First-principles data

r²SCAN+rVV10+SOC run on HfZn₂Ga₂(110) slab (Cmcm, orthorhombic), 7.6 Å thick finished: workfunction = 4.1 eV
DFT (r2SCAN) run on MgRuNi₂C (P4/mmm, tetragonal), iron replacing ruthenium, substituted fraction x = 1/6 finished: near-EF spin polarization = 8.28 %, M_tot per cell = 1.384 μ_B, maximum spin magnetic moment on a single atom = 2.203 μ_B
optB88-vdW run on SrPdTe(110) slab (I4₁md, tetragonal), 9.4 Å thick (remark: doubtful: it includes the strain energy of another functional's geometry) finished: surface energy per unit area = 0.6 J/m2
MS-PBEl run on delafossite ScCuO₂ (R3̄m, rhombohedral), tantalum replacing copper, substituted fraction x = 1/7 (remark: doubtful: it includes the strain energy of another functional's geometry) finished: substitution energy E_sub = 1.1 eV
r²SCAN+D3(BJ) run on W₂V₂S₇Se (Cm, monoclinic), neutral tungsten-site vacancy (next to 5 S and 1 Se), cell size N_atoms = 24 finished: mean outward displacement of first-shell atoms from the defect site = 0.015 Å, greatest distance moved by any host atom = 0.475 Å
DFT-PBEsol run on SrRuIrSi₂ (I4̄m2, tetragonal) (remark: without LO-TO splitting) finished: top zone-centre optical mode = 385 cm-1
PBEsol+SOC run on TiFe₂Rh (F4̄3m, cubic) finished: density of electronic states g(E) within roughly 0.2 eV on either side of the Fermi level = 0.497 states/eV per atom, maximum spin magnetic moment on a single atom = 2.823 μ_B, largest magnitude of the atomic orbital moment μL = 0.059 μ_B
PET-OMat-S (machine-learned potential) run on Pt₃Cu₄(112̄0) slab (R3m, rhombohedral), 5.3 Å thick finished: surface energy per unit area = 1.9 J/m2
PET-OMAD-S (machine-learned potential) run on Pd₃InAs (P1, triclinic), silver replacing indium (site 1 of 2), substituted fraction x = 1/6 finished: substitution energy E_sub = 1.3 eV
EAM (force field) run on Ti₄AgAl₅ (P4/mmm, tetragonal) finished: bulk modulus B0 = 72 GPa
DFT (LDA) run on Hf₃TiS₂Se₆ (C2/m, monoclinic), neutral hafnium-site vacancy (next to 4 S and 2 Se), 36-atom host supercell, chemical potentials taken from the elemental phases (remark: doubtful: it includes the strain energy of another functional's geometry) finished: formation enthalpy = 7.5 eV
DFT (r2SCAN) run on Mg₄ScZn₅ (P4/mmm, tetragonal), neutral zinc-site vacancy (site 2 of 3), cell size N_atoms = 40 finished: mean outward displacement of first-shell atoms from the defect site = -0.077 Å, greatest distance moved by any host atom = 0.221 Å
HLE16 run on MgIn₂HfO₆ (R3, rhombohedral) finished: theoretical largest spacing between adjacent energy levels near the Fermi level = 3.620 eV, theoretical HOMO-LUMO energy gap ΔEHL = 3.620 eV
DFT (r2SCAN) run on PbS (P63/mmc), (11-20) surface, 4.1 Å film finished: theoretical smallest valence-to-conduction band gap at the same k-point = 2.134 eV; vs experiment: bulk PbS (rocksalt, Fm-3m): smallest direct gap = 0.41 eV (300 K, direct)
hybrid DFT (HSE06) run on Co₈Au(001) slab (I4/mmm, tetragonal), 3.5 Å thick (remark: doubtful: the cells may be in different spin or electronic states, so their differences needn't come from the stated change) finished: net magnetic moment μ = 1.8 μB/atom
TASK run on Ag₈As(100) slab (I4/mmm, tetragonal), 17.3 Å thick finished: theoretical energy band gap = 0.0 eV
hybrid DFT (HSE06) run on Au₃Ag₄(010) slab (Immm, orthorhombic), 8.2 Å thick (remark: doubtful: it includes the strain energy of another functional's geometry) finished: surface energy per unit area = 0.9 J/m2
DFT (r2SCAN) run on TiAu₃Zn₂ (P4/mmm, tetragonal), lithium replacing zinc, substituted fraction x = 1/8 finished: unit-cell parameter a = 3.078 Å, c = 10.13 Å, average distance from the dopant site to its 14 nearest neighbors = 2.906 Å, lattice volume change on a per-atom basis = -0.524 %
DFT-PBEsol run on GdFeO3-type lanthanum titanium trioxide, strontium replacing lanthanum, substituted fraction x = 1/8 finished: substitution energy E_sub = -0.2 eV
DFT-PBEsol run on Zr₂AuAg (P4mm, tetragonal) finished: C13 = 106.9 GPa, C33 = 189.9 GPa, C44 = 80.75 GPa, Poisson's ratio (Voigt–Reuss–Hill average) = 0.307, longitudinal acoustic velocity (polycrystalline average) = 4.503 km/s, speed of sound (shear waves, polycrystal) = 2.374 km/s
hybrid DFT (HSE06) run on CdAl₄As₄Se (Cm, monoclinic) (remark: doubtful) finished: average electron effective mass = 0.34 m₀
MVS run on IrSF, 2D sheet (remark: doubtful) finished: electron affinity (EA) = 4.1 eV
DFT (r2SCAN) run on SrCuGa₂Al (I4̄m2, tetragonal), nickel replacing copper, substituted fraction x = 1/5 finished: substitution energy E_sub = 0.0 eV
PBEsol+DMFT run on FeZrF6 (Fm-3m), neutral Fe vacancy, 32-atom cell finished: largest lasting magnetic moment of any d shell in the paramagnetic regime = 4.851 μ_B, max. d-shell μ_inst = 4.866 μ_B